Calculated properties

Crystal & Space group & Case & Method & Remark & Result \\
\hline
orthorhombic Cd$_{2}$ZnS$_{2}$Se & Imm2, No. 44 & under uniaxial strain of -3.6% in the [010] direction, other dimensions fixed & HSE06@PBE & - & computed E$_{g}$ (direct) 2.123 eV \\
GeZrO4 & Pban & on the lattice of HfZrO4 & DFT-PBE & doubtful & direction-averaged hole mass m$_{h}$ (harmonic mean) 1.389 mₑ \\
orthorhombic KNaVNbO$_{6}$ & Pmmm, No. 47 & - & DFT-PBE & - & V/N 11.9 Å^3/atom \\
trigonal CuZn$_{2}$O$_{3}$ & P3m1, No. 156 & - & SevenNet-0 (machine-learned potential) & - & formation energy from the elements -1.13 eV atom⁻¹ \\